Calculated properties

DFT (r2SCAN) run on Hf9Mo4B (P63/mmc) finished: shear modulus = 68 GPa, Young's modulus = 178 GPa
r2SCAN+rVV10 run on Ag12Zn12PdIn11Se36 (Cm) finished: shear modulus = 16 GPa, Young's modulus = 45 GPa
DFT (r2SCAN) run on half-Heusler TaRhSn finished: shear modulus = 76 GPa, Young's modulus = 201 GPa
DFT (r2SCAN) run on Mn4Sb3Te (P-6m2) finished: shear modulus = 28 GPa, Young's modulus = 71 GPa
DFT (r2SCAN) run on Na3Sr2SbO6 (C2/m) finished: shear modulus = 37 GPa, Young's modulus = 94 GPa
DFT (r2SCAN) run on Zn3FeSn4P16O48 (P2) finished: shear modulus = 25 GPa, Young's modulus = 55 GPa
DFT (r2SCAN) run on Cs2NiO2 (I4/mmm) finished: shear modulus = 10 GPa, Young's modulus = 27 GPa
DFT (r2SCAN) run on NaCl-type protactinium mononitride finished: shear modulus = 101 GPa, Young's modulus = 265 GPa
DFT (r2SCAN) run on FePd6Au (P4/mmm) finished: shear modulus = 56 GPa, Young's modulus = 152 GPa
DFT (r2SCAN) run on Rb2Te3O7 (P-1) finished: shear modulus = 11 GPa, Young's modulus = 27 GPa
DFT (PBEsol) run on W11Cr5 (Pm) finished: shear modulus = 142 GPa, Young's modulus = 368 GPa
r2SCAN+rVV10 run on Ti4In2CO (P-3m1) finished: shear modulus = 87 GPa, Young's modulus = 217 GPa
r2SCAN+rVV10 run on NiAsSe3 (C2/m) finished: shear modulus = 20 GPa, Young's modulus = 50 GPa
DFT (r2SCAN) run on SrBi2O6 (P-31m) finished: shear modulus = 38 GPa, Young's modulus = 98 GPa
DFT (PBEsol) run on FeCo7 (Im-3m) finished: shear modulus = 53 GPa, Young's modulus = 149 GPa
r2SCAN+rVV10 run on Zn4P6ON12 (I-43m) finished: shear modulus = 90 GPa, Young's modulus = 230 GPa
DFT (r2SCAN) run on MgTi4N5 (R-3m) finished: shear modulus = 190 GPa, Young's modulus = 458 GPa
DFT (r2SCAN) run on Zn3(BO3)2 (trizinc diborate) (P-1) finished: shear modulus = 33 GPa, Young's modulus = 86 GPa
DFT (r2SCAN) run on MgTi5N6 (C2/m) finished: shear modulus = 201 GPa, Young's modulus = 485 GPa
DFT (r2SCAN) run on Ti5Ni2Zn4 (I4/mmm) finished: shear modulus = 53 GPa, Young's modulus = 140 GPa
DFT (r2SCAN) run on HfZr2N4 (Pnma) finished: shear modulus = 131 GPa, Young's modulus = 332 GPa
DFT (r2SCAN) run on Sc6ZnTe2 (P-62m) finished: shear modulus = 48 GPa, Young's modulus = 119 GPa
DFT (r2SCAN) run on scheelite scandium orthovanadate finished: shear modulus = 52 GPa, Young's modulus = 142 GPa
DFT (r2SCAN) run on Y4ZrSi3 (P-31m) finished: shear modulus = 56 GPa, Young's modulus = 137 GPa
DFT (r2SCAN) run on HfMoAl (Imma) finished: shear modulus = 83 GPa, Young's modulus = 214 GPa
DFT (PBEsol) run on NiAs-type IrSb finished: shear modulus = 65 GPa, Young's modulus = 174 GPa
DFT (r2SCAN) run on Sr3Cu2O6 (I4/mmm) finished: shear modulus = 61 GPa, Young's modulus = 156 GPa
DFT (r2SCAN) run on Hf2Ta2C3 (C2/m) finished: shear modulus = 157 GPa, Young's modulus = 384 GPa
r2SCAN+rVV10 run on HfZr (P-6m2) finished: shear modulus = 53 GPa, Young's modulus = 136 GPa
DFT (r2SCAN) run on Ti4CuN2 (Cmcm) finished: shear modulus = 122 GPa, Young's modulus = 305 GPa
r2SCAN+rVV10 run on Bi4SeS5 (P21/m) finished: shear modulus = 19 GPa, Young's modulus = 48 GPa
r2SCAN+rVV10 run on InVCl3 (R-3) finished: shear modulus = 8 GPa, Young's modulus = 21 GPa